## triclinic MgLi$_2$SiS$_4$ [P1]
r²SCAN results
formation energy per atom: -1.25 eV per atom

## tetragonal Ta$_2$CrAg [P4/mmm]
WC results
remark: doubtful: it includes the strain energy of another functional's geometry
formation energy per atom: 0.21 eV per atom

## KHgBr3 [Pm-3m]
SCAN results
remark: doubtful: it includes the strain energy of another functional's geometry
formation energy per atom: -1.16 eV per atom
experiment: KHgBr3 (phase not stated): formation enthalpy = -550.2 kJ/mol, or -1.1405 eV/atom

## monoclinic Rb$_3$VCO$_8$ [Cm]
r²SCAN results
formation energy per atom: -1.83 eV per atom

## monoclinic Fe$_3$Cu$_2$Co$_2$ [C2/m]
MACE-MPA-0 (machine-learned potential) results
formation energy per atom: 0.10 eV per atom

## monoclinic GaAl$_2$S$_3$ [C2/m]
r2SCAN+D3(BJ) results
formation energy per atom: -0.96 eV per atom

## KSeO4 [P-1]
LDA results
remark: doubtful: it includes the strain energy of another functional's geometry
formation energy per atom: -1.19 eV per atom

## tetragonal Mo$_2$IrCo [P4/mmm]
PBEsol results
formation energy per atom: -0.15 eV per atom

## tetragonal CoPt$_7$Si$_2$ [I4/mmm]
MACE-MPA-0 (machine-learned potential) results
formation energy per atom: -0.44 eV per atom

## hexagonal Ta$_4$CdC$_2$As [P-6m2]
RPA@r2SCAN results
formation energy per atom: -0.53 eV per atom

## CaRhO6Br [P312]
MS2 results
formation energy per atom: -1.00 eV per atom

## triclinic In$_3$B$_3$P$_2$Sb$_3$As [P1]
r²SCAN results
formation energy per atom: 0.22 eV per atom